Simulation summary

* CmAs [Fm-3m], (001) surface, 8.7 Å film: PBEsol density of electronic states g(E) within roughly 0.2 eV on either side of the Fermi level 0.143 states/eV per atom, largest local spin magnetic moment μ_spin 6.668 μB
* PtAuAg₂(110) slab [Pmm2], 4.6 Å thick: HSE06 density of electronic states g(E) within roughly 0.2 eV on either side of the Fermi level 0.267 states/eV per atom
* Ir₄Rh₅Ni [P4/mmm]: r2SCAN density of electronic states g(E) within roughly 0.2 eV on either side of the Fermi level 1.130 states/eV per atom, DOS spin polarization near E_F -6.71 %, largest local spin magnetic moment μ_spin 0.853 μB
* MgPd6Ga8, (10-11) film, about 12 Å thick (on the ordered crystal's own axes), with Sn for the outermost Ga: LDA density of electronic states g(E) within roughly 0.2 eV on either side of the Fermi level 0.350 states/eV per atom